tetragonal Sc-Ir-Ni compound Sc<sub>5</sub>IrNi<sub>4</sub>(110) (space group P4/mmm), 8.8 Å film / r2SCAN+rVV10 / WF: 3.76 eV
NaO3 (space group Imm2), (010) surface, 10.8 Å film / PBEsol / WF: 5.38 eV